Computed values

When 30 nm P-doped Ge (2×10¹⁹ cm⁻³) on Ga-doped Ge (1×10¹⁷ cm⁻³), annealed at 600 °C for 200 s is calculated with r²SCAN solubilities by mass action, with pair-diffusion equations, the surface concentration of electrically active dopant is 1.85 10¹⁹ cm⁻³.
We ran VASP (PBEsol) on In-doped SnSe (10^19 cm⁻³) grown at 500 °C with an anion share of 1 and found that its log10 of the hole concentration in cm⁻³ is 20.10, its acceptor energy level is 0.0284 eV, its log₁₀ of the solute saturation concentration in cm⁻³ is 19.90 and its supersaturation of the dopant is -0.166 eV.
When Be-doped GaP (10^17.2 cm⁻³) grown at 800 °C with an anion share of 0.2 is calculated with VASP (PBEsol with hybrid band edges), the log10 of the hole concentration in cm⁻³ is 17.17, the acceptor energy level is 0.0392 eV, the log₁₀ of the concentration of compensating charges in cm⁻³ is 12.04 and the supersaturation of the dopant is -0.784 eV.
When LaCd3P3 (space group P63/mmc) is calculated with r²SCAN+rVV10, the crystallographic density D$_{x}$ is 5.61 g/cm3 and the cohesive energy is 3.35 eV atom⁻¹.
When monoclinic Ag1 I1 Po2 (space group P2$_{1}$/c, monoclinic) is calculated with hybrid DFT (HSE06), the calculated energy gap is 1.31 eV.
When BaZrRh5As2 (space group P4/mmm) is calculated with DFT (PBE), the calculated energy gap is 0.00 eV.
When the rhombohedral As4 Br1 Na1 O6 (10$\bar{1}$7) surface (space group R3m, rhombohedral) is calculated with band alignment in G0W0 (on r²SCAN's bands), the G₀W₀ ionisation potential (IP) is 7.88 eV and the G0W0 electron affinity of the most stable surface is 2.46 eV.
We ran the RPA on formation and cohesion (on PBEsol's orbitals) on cubic Au1 Be1 (space group Pm$\bar{3}$m, cubic) and found that its formation energy E$_{f}$ at the RPA level is -0.11 eV atom⁻¹ and its cohesive energy E$_{coh}$ from ACFDT-RPA is 3.31 eV atom⁻¹.
When Cu2ZrGeS4 (space group P2/m) is calculated with DFT (r2SCAN), the volume is 19.1 Å^3/atom.
When trigonal Al1 Ga1 Se2 (space group P$\bar{3}$m1, trigonal) is calculated with HSE06+D3, the magnetic moment is 0.00 Bohr magnetons per atom.
We ran the study of doping limits (r²SCAN, against HSE06's band edges) on cubic B3 Ba4 N6 Na1 (space group Im$\bar{3}$m, cubic) and found that its p-type Fermi-level pinning energy above the valence-band maximum is 0.98 eV, its upper limit of the Fermi level under n-type doping, measured down from the CBM is 0.24 eV and its larger of the n-type and p-type doping limits is 0.98 eV.
When trigonal O2 Sc2 Se1 (space group P$\bar{3}$m1, trigonal) is calculated with DFT (r2SCAN), the formation enthalpy is -3.22 eV atom⁻¹.
When orthorhombic Rh1 Sb1 Th1 (space group Pnma, orthorhombic) is calculated with DFT (r2SCAN), the magnetic moment is 0.00 Bohr magnetons per atom.
We ran DFT (PBE) on the (001) surface of ThNi2Si2 (space group I4/mmm) (no spin) and found that its specific surface energy is 1.82 J m-2.
When CuAlO2 co-doped with 10^20.3 cm⁻³ Mg and 10^16 cm⁻³ Ag and grown at 1000 °C with an anion share of 1 and a Cu share of 0.9 is calculated with HSE06 defect energies in mass-action equilibrium, the log10 of the hole concentration in cm⁻³ is 17.68, the log₁₀ of the concentration of compensating charges in cm⁻³ is 13.79 and the supersaturation of the dopant is 0.286 eV.
When tetragonal Bi2 La1 Ni1 (space group P4/nmm, tetragonal) is calculated with DFT (r2SCAN), the crystallographic density D$_{x}$ is 9.70 g/cm3, the signed distance to the hull of all other phases (positive above) is 33 meV atom⁻¹, the cohesive energy is 3.91 eV atom⁻¹ and the D(E$_{F}$) is 0.73 per eV per atom.
We ran PET-MAD, on a structure that it relaxed and DFT didn't on the orthorhombic Cd4 Pt4 Si1 (010) surface (space group Cmmm, orthorhombic) and found that its E$_{ads}$(COOH) from MLIP relaxation is -0.67 eV, its E$_{ads}$(HCOO) from MLIP relaxation is -1.76 eV and its MLFF-predicted E$_{ad}$ of COOH minus that of HCOO on the MLFF-relaxed structure is 1.09 eV.
We ran DFT (r2SCAN) on tetragonal Ca1 Sc1 Si1 (space group I4/mmm, tetragonal) and found that its magnetic moment is 0.00 Bohr magnetons per atom.
We ran DFT (r2SCAN) on orthorhombic Pu1 Rh1 (space group Cmcm, orthorhombic) and found that its volume is 21.3 Å^3/atom.
When cubic Hf1 Ra1 S3 (space group Pm$\bar{3}$m, cubic) is calculated with r²SCAN+rVV10, the crystallographic density D$_{x}$ is 6.64 g/cm3, the signed distance to the hull of all other phases (positive above) is -10 meV atom⁻¹ and the cohesive energy is 5.65 eV atom⁻¹.
When orthorhombic Ge1 La2 Pt1 (space group Amm2, orthorhombic) is calculated with DFT (r2SCAN), the formation enthalpy is -1.11 eV atom⁻¹.
We ran DFT (r2SCAN) on cubic Dy3 Ni6 Si2 (space group Im$\bar{3}$m, cubic) and found that its volume is 15.0 Å^3/atom.
When monoclinic Ge1 K1 Pd1 (space group C2/m, monoclinic) is calculated with r²SCAN+rVV10, the crystallographic density D$_{x}$ is 4.83 g/cm3, the signed distance to the hull of all other phases (positive above) is 18 meV atom⁻¹, the cohesive energy is 3.51 eV atom⁻¹ and the D(E$_{F}$) is 0.29 per eV per atom.
When tetragonal Ba1 F4 Zn1 (space group I4$_{1}$/a, tetragonal) is calculated with r²SCAN+U, scaled to measurement, the Mn²⁺ emission energy (r2SCAN+U) is 2.04 eV.
We ran HSE06+D3 on rhombohedral Bi2 F36 Hg5 Si4 (space group R$\bar{3}$, rhombohedral) and found that its calculated minimum vertical gap between the valence and conduction bands is 4.41 eV, its crystallographic density D$_{x}$ is 5.82 g/cm3 and its signed distance to the hull of all other phases (positive above) is 1 meV atom⁻¹.
We ran our DFT code (PBEsol) on HfO2: polar orthorhombic HfO2 with 1 La, 1 O, 1 Y and 2 H added, and 2 Hf removed, in charge state −2, structure 9e12b0 and found that its energy difference ΔE with respect to the starting configuration is -2.02 eV.
When WSe$_{2}$:Nb (30% WS$_{2}$, [Nb] = 10^20.68 cm⁻³, growth temperature 950 °C, anion share 0.7) is calculated with HSE06 with charged-cell correction, the acceptor energy level is 0.151 eV.
We ran DD-r²SCANH with spin-orbit coupling on Li4ZnBeO4 (space group I-42m) and found that its excess of the smallest direct bandgap over the fundamental bandgap at the DD-r2SCANH level is 0.00 eV.
We ran DFT (PBEsol) on 1.4-µm-thick Al$_{3}$GaAs$_{4}$ doped at 2×10¹⁶ cm⁻³ and found that its energy of formation from the binary constituents is 3.2 meV atom⁻¹.
When Al$_{28}$Ga$_{8}$N$_{36}$ containing carbon as an impurity is calculated with VASP (HSE06 on PBE+U geometries), the E$_{t}$ − E$_{v}$ is 1.598 eV, the hole capture barrier is 0.572 eV and the coefficient of radiative electron capture is 0.554 10⁻¹³ cm³/s.
When CrB-type LaGa (space group Cmcm, orthorhombic) is calculated with r²SCAN+rVV10, the volume is 27.6 Å^3/atom.
We ran DFT (PBE) on the orthorhombic Au1 Ca2 N1 (010) surface (space group Cmcm, orthorhombic) and found that its specific surface energy is 0.52 J m-2.